Computed values

With RPBE, we obtain for Cu5 cluster on Ru(0001) (unreacted with the surface) (remark: the same calculation in r2SCAN+rVV10 missed its lab check) an energy of the heaped or upright form less the flat-lying form of 0.79 eV.
Calculations on the gas-phase electron-impact dissociative ionization e + ReO2F → ReOF⁺ + O + 2e with ωB97M-V//ωB97X-D3(BJ) (remark: not checked against measurements) yield a 0 K thermochemical threshold energy of 15.99 eV.